First-principles data

compound, space group, case, functional, result
MnVO3, P-1, -, r2SCAN+U, Pugh ratio (K/G) 2.46; speed of sound (longitudinal) 7.30 km/s; shear wave velocity 3.75 km/s; average elastic wave velocity vm 4.20 km/s; Debye temp. 569 K; minimum lattice thermal conductivity 1.7 W m⁻¹ K⁻¹
Na2PdH4, I4/mmm, -, DFT-r2SCAN, "ab-plane hole mass 9.5 m0; m*h,∥c 0.88 m0"
InS (indium monosulfide), R3m, -, r2SCAN+rVV10, mean Bader basin volume V_Bader of In 22.8 Å³; mean Bader basin volume V_Bader of S 29.8 Å³
Ba5Sr2In5, R-3m, -, DFT-r2SCAN, strontium electric field gradient (Vzz) -1.55 ×10²¹ V/m²; asymmetry parameter η of the Sr EFG tensor 0.00; absolute value of eQV_zz/h at the strontium nucleus 11.4 MHz; highest nuclear quadrupole resonance frequency of strontium 1.91 MHz
ordered Ba0.75Ca0.25Mg, P4/mmm, -, DFT-r2SCAN, CIE L* 79; CIE a* -2; b* (CIELAB color) 0.00; CIELAB chroma C* 2
Li4PdHgSn2, P-4m2, -, DFT-HSE06, calculated bandgap energy 0.00 eV
Ca2ZnSb2, Cmc21, -, r2SCAN+rVV10, zinc electric field gradient (Vzz) 2.04 ×10²¹ V/m²; asymmetry parameter η of the Zn EFG tensor 0.70; absolute value of eQV_zz/h at the zinc nucleus 6.02 MHz; highest nuclear quadrupole resonance frequency of zinc 1.67 MHz
BaCu2Ge3O9·H2O, Cmcm, -, DFT-r2SCAN, mh* (∥ a) 0.87 m0
CaMg2Rh3O8, R3m, -, DFT-r2SCAN, plasma frequency 0.34 eV; root mean square (RMS) electron velocity on the Fermi surface 1.06 ×10⁵ m/s; product of resistivity and mean free path 451 ×10⁻¹⁶ Ω m²; minimum plasma energy ħω_p 0.05 eV; largest intraband plasma frequency 0.42 eV; resistivity × MFP along the best axis 303 ×10⁻¹⁶ Ω m²
Ag4Ni2F9, C2/c, -, r2SCAN+U, magnetisation μ0M 0.17 T; degree of spin polarisation at the Fermi energy 100 %
Fr2AuSbCl6, Fm-3m, 121Sb Mössbauer spectrum, r2SCAN+rVV10, Sb Mössbauer shift δ (w.r.t. InSb) -9.56 mm/s; Sb Mössbauer quadrupole coupling constant e²qQ 0.00 mm/s
InSnVF6, P1, -, DFT-HSE06, largest magnitude of the magnetisation integrated over one V-centred atomic sphere 1.50 Bohr magnetons